Q: What does r²SCAN+U give for CrTiO4 (P21/c)?
A: The average Bader volume of Cr is 6.8 Å³, the average Bader volume of Ti is 6.7 Å³ and the average Bader volume of O is 11.5 Å³.

Q: What does r²SCAN shifted to the HSE06 gap give for CaRuF5 (P21/c)?
A: The n(0) is 1.59, the high-frequency dielectric constant ε<sub>∞</sub> is 2.52, the index of refraction at 589 nm is 1.62, the static electronic birefringence is 0.056, the birefringence at 589 nm is 0.086 and the Abbe's number is 24.